Simulation summary

Calculations on the reaction Ru(tmm)(CO)3 → Ru(tmm)(CO)2* + CO* (Ru(tmm)(CO)3 = tricarbonyl(trimethylenemethane)ruthenium) at a full inhibitor layer of benzaldehyde (bound by benzaldehyde → C7H5O* + ½ H2; 2.5 per nm²), less one molecule per cell, on bare ruthenium(0001) (supercell area of 1.57 nm²) with r²SCAN+rVV10 (remark: not checked against measurements; the inhibitors move aside, over an unknown barrier; the top may be a constrained point on the way into the layer) yield an apparent barrier (transition state vs. separated reactants) of -0.43 eV and a ΔETS = ETS(with inhibitor) − ETS(without inhibitor), best site on each surface of 3.51 eV. Calculations on the reaction CHCHCHC* → CCHCHC* + H* on Rh(211) with harmonic transition-state theory on optB88-vdW//rev-vdW-DF2 (remark: the same calculation in rev-vdW-DF2 missed its lab check on barriers) yield a log10 of the forward rate coefficient in s⁻¹ at 200 °C of 5.9, a log10 of the forward rate coefficient in s⁻¹ at 300 °C of 7.2, a log10 of the forward rate coefficient in s⁻¹ at 400 °C of 8.1 and a log10(k_rev/s⁻¹) at 300 °C, per site at unit coverages of 6.1.